* ruthenium (P63/mmc), B-O interstitial pair, separated by 3.16 Å, 1 host atom adjacent to both, 6 Ru around B, 4 Ru around O, 96-site supercell: r2SCAN meta-GGA (remark: not checked against measurements; may not be converged with the cell's size) binding energy of the complex (positive if association is favoured) -0.178 eV
* molybdenum (Im-3m), W_Mo + H_i defect complex, 108-site cell, d_pair = 1.84 Å, 2 host neighbors in common, CN(H–Mo) = 3: r2SCAN meta-GGA (remark: not checked against measurements) binding energy of the complex (positive if association is favoured) -0.070 eV
* one N atom on freestanding graphene with a single-ring hole passivated by 6 H atoms, one on each rim atom: rev-vdW-DF2 on r2SCAN+rVV10 geometries (remark: barely checked against measurements; a lower state that displaces an atom of the sheet isn't counted) adsorption energy at the most favorable site (isolated-atom reference, positive if exothermic) 1.82 eV, formation energy at the deepest site with ½ N2 as reference 3.29 eV, ΔE_trap at the deepest site (relative to a pristine-sheet adatom, negative if trapped) -1.04 eV
* aluminum (Fm-3m), substitutional Cu-Cu pair on Al sites, supercell of 108 sites, pair distance 4.01 Å, ideal sites 3.99 Å apart, 4 shared host neighbours: PBEsol on rescaled r2SCAN geometries (remark: the same calculation in r2SCAN missed its lab check on indium's pairs in Cu and Ag; may not be converged with the k-mesh) binding energy of the complex (positive if association is favoured) 0.012 eV
* lone niobium adatom on suspended monolayer 1H-MoTe2 with one oxygen dopant replacing an Te atom of the upper face: RPBE on r2SCAN+rVV10 geometries (remark: the same calculation in r2SCAN+rVV10 missed its lab check) adsorption energy at the most stable site, relative to the isolated atom (positive = bound) 4.50 eV, ΔE_min (ref. adatom on pristine sheet) -2.80 eV
* one H atom on free-standing monolayer H-phase MoS2 with the closest cross-face pair of S vacancies: RPBE-D3(0) on r2SCAN+rVV10 geometries (remark: barely checked against measurements) adsorption energy at the most favorable site (isolated-atom reference, positive if exothermic) 2.58 eV, formation energy at the deepest site with ½ H2 as reference -0.30 eV, ΔE_trap at the deepest site (relative to a pristine-sheet adatom, negative if trapped) -1.89 eV
* one W atom on free-standing pristine monolayer 1T-PtSe2: r2SCAN+rVV10 (remark: this method missed its lab check; may not be converged; at its deepest site the atom has taken the place of one Pt, which it pushed off) adsorption energy at the most stable site, relative to the isolated atom (positive = bound) 5.49 eV, relative energy of the deepest site (zero: W atom in its bulk) 2.87 eV
* single rhenium adatom on suspended monolayer SnS2 (1T polytype) without defects: HSE06+rVV10 on r2SCAN+rVV10 geometries (remark: the same calculation in r2SCAN+rVV10 missed its lab check; a lower state that displaces an atom of the sheet isn't counted) adsorption energy at the most stable site, relative to the isolated atom (positive = bound) 4.65 eV
* single Cd atom on freestanding 1T-HfS2 monolayer with two S vacancies at nearest sites on opposite faces: RPBE on r2SCAN+rVV10 geometries (remark: the same calculation in r2SCAN+rVV10 missed its lab check) adsorption energy at the most stable site, relative to the isolated atom (positive = bound) 0.38 eV, energy of the transition state for crossing the sheet, with the free atom as zero 1.91 eV, ΔE_min (ref. adatom on pristine sheet) -0.56 eV, E_TS for penetration vs. adatom on the pristine sheet 1.73 eV
* copper (Fm-3m), Ru_Cu–Ti_Cu defect pair, supercell of 108 sites, pair distance 3.61 Å, ideal sites 3.57 Å apart, 4 shared host neighbours: RPBE on rescaled r2SCAN geometries (remark: the same calculation in r2SCAN missed its lab check on indium's pairs in Cu and Ag; the interaction reaches far, so further shells and periodic images may matter) binding energy of the complex (positive if association is favoured) 0.103 eV
* single Sc atom on freestanding 1T-TiS2 monolayer with one S vacancy in the top S layer: rev-vdW-DF2 on r2SCAN+rVV10 geometries (remark: the same calculation in r2SCAN+rVV10 missed its lab check; a lower state that displaces an atom of the sheet isn't counted) adsorption energy at the most stable site, relative to the isolated atom (positive = bound) 5.67 eV, ΔE_min (ref. adatom on pristine sheet) 0.43 eV
* single tantalum adatom on suspended monolayer SnS2 (1T polytype) without defects: rev-vdW-DF2 on r2SCAN+rVV10 geometries (remark: the same calculation in r2SCAN+rVV10 missed its lab check; a lower state that displaces an atom of the sheet isn't counted) adsorption energy at the most stable site, relative to the isolated atom (positive = bound) 7.42 eV
* one Sr atom on free-standing monolayer InSe with one Se vacancy in the upper face: r2SCAN+rVV10 (remark: this method missed its lab check; a lower state that displaces an atom of the sheet isn't counted) adsorption energy at the most stable site, relative to the isolated atom (positive = bound) 3.33 eV, relative energy of the deepest site (zero: Sr atom in its bulk) -1.35 eV, ΔE_min (ref. adatom on pristine sheet) -1.87 eV
* single Hf atom on freestanding 1T-HfSe2 monolayer with one Se vacancy in the top Se layer: r2SCAN+rVV10 (remark: this method missed its lab check; a site away from the opening is lower) adsorption energy at the most stable site, relative to the isolated atom (positive = bound) 4.89 eV, relative energy of the deepest site (zero: Hf atom in its bulk) 1.80 eV, ΔE_min (ref. adatom on pristine sheet) -0.38 eV
* one Pb atom on free-standing monolayer 1H-MoS2 with O in place of both S atoms of one column: r2SCAN+rVV10 (remark: this method missed its lab check) adsorption energy at the most stable site, relative to the isolated atom (positive = bound) 1.32 eV, energy of the transition state for crossing the sheet, with the free atom as zero 5.59 eV, relative energy of the deepest site (zero: Pb atom in its bulk) 1.78 eV, energy of the penetration transition state referenced to bulk Pb 8.69 eV, ΔE_min (ref. adatom on pristine sheet) -0.21 eV, E_TS for penetration vs. adatom on the pristine sheet 6.70 eV
* isolated Sn atom on free-standing monolayer 1H-MoS2 with one Re-for-Mo substitution: RPBE on r2SCAN+rVV10 geometries (remark: the same calculation in r2SCAN+rVV10 missed its lab check; a lower state that displaces an atom of the sheet isn't counted) adsorption energy at the most stable site, relative to the isolated atom (positive = bound) 0.71 eV, ΔE_min (ref. adatom on pristine sheet) -0.07 eV
* single Cd atom on free-standing monolayer 1H-WS2 with a V_WS3 vacancy complex (one W and three neighbouring S, cut from the upper face): rev-vdW-DF2 on r2SCAN+rVV10 geometries (remark: the same calculation in r2SCAN+rVV10 missed its lab check) adsorption energy at the most stable site, relative to the isolated atom (positive = bound) 0.63 eV, energy of the transition state for crossing the sheet, with the free atom as zero -0.08 eV, ΔE_min (ref. adatom on pristine sheet) -0.47 eV, E_TS for penetration vs. adatom on the pristine sheet 0.08 eV
* niobium (Im-3m), Ta_Nb + O_i defect complex, 108-site cell, d_pair = 2.24 Å, 4 host neighbors in common, CN(O–Nb) = 5: PBEsol on rescaled r2SCAN geometries (remark: not checked against measurements) binding energy of the complex (positive if association is favoured) -0.063 eV
* NiSi (Pnma), O-O pair (O off-centre on a vacant Ni site), MnP type structure, 96-site supercell, 4.72 Å apart, on lattice sites 2.69 Å apart, sharing no host neighbours, each O beside 3 Si: PBEsol on rescaled r2SCAN geometries (remark: not checked against measurements; may include binding to the vacancy beside O) binding energy of the complex (positive if association is favoured) -0.075 eV
* single F atom interacting with a perfect free-standing monolayer of 1H-MoS2: HSE06-D3(BJ) on r2SCAN+rVV10 geometries (remark: barely checked against measurements) adsorption energy at the most favorable site (isolated-atom reference, positive if exothermic) 1.13 eV, formation energy at the deepest site with ½ F2 as reference -0.37 eV
* one Sr atom on free-standing monolayer 1T-PtS2 with one S vacancy in the upper face: HSE06+rVV10 on r2SCAN+rVV10 geometries (remark: the same calculation in r2SCAN+rVV10 missed its lab check) adsorption energy at the most stable site, relative to the isolated atom (positive = bound) 4.53 eV, energy of the transition state for crossing the sheet, with the free atom as zero -1.61 eV, ΔE_min (ref. adatom on pristine sheet) -1.63 eV, E_TS for penetration vs. adatom on the pristine sheet 1.29 eV
* nickel monoaluminide (Pm-3m), Cu_Ni–O_Ni pair (with O off-center), isostructural with CsCl, 108 sites per supercell, pair at 5.71 Å with a nominal site separation of 4.96 Å, coordination shells sharing no host atoms, 4 aluminum and 1 nickel atoms around the oxygen: RPBE on rescaled r2SCAN geometries (remark: not checked against measurements; may include binding to the vacancy beside O) binding energy of the complex (positive if association is favoured) 0.007 eV
* isolated Nb atom on suspended graphene with a 555-777 reconstructed double vacancy: HSE06+rVV10 on r2SCAN+rVV10 geometries (remark: the same calculation in r2SCAN+rVV10 missed its lab check) adsorption energy at the most stable site, relative to the isolated atom (positive = bound) 3.64 eV, energy of the transition state for crossing the sheet, with the free atom as zero -0.02 eV, ΔE_min (ref. adatom on pristine sheet) -2.44 eV, E_TS for penetration vs. adatom on the pristine sheet 1.18 eV
* one Sr atom on free-standing monolayer 1H-WS2 with a vacancy of one W and three of its S neighbours (cut from the upper face): r2SCAN+rVV10 (remark: this method missed its lab check) adsorption energy at the most stable site, relative to the isolated atom (positive = bound) 4.28 eV, energy of the transition state for crossing the sheet, with the free atom as zero -2.18 eV, relative energy of the deepest site (zero: Sr atom in its bulk) -2.30 eV, energy of the penetration transition state referenced to bulk Sr -0.20 eV, ΔE_min (ref. adatom on pristine sheet) -3.02 eV, E_TS for penetration vs. adatom on the pristine sheet -0.93 eV
* one H atom on free-standing graphene with a divacancy: HSE06-D3(BJ) on r2SCAN+rVV10 geometries (remark: barely checked against measurements) adsorption energy at the most favorable site (isolated-atom reference, positive if exothermic) 2.66 eV
* single Cs atom on freestanding 1T-HfSe2 monolayer with one Se vacancy in the top Se layer: r2SCAN+rVV10 (remark: this method missed its lab check) adsorption energy at the most stable site, relative to the isolated atom (positive = bound) 2.68 eV, relative energy of the deepest site (zero: Cs atom in its bulk) -1.91 eV, ΔE_min (ref. adatom on pristine sheet) 0.19 eV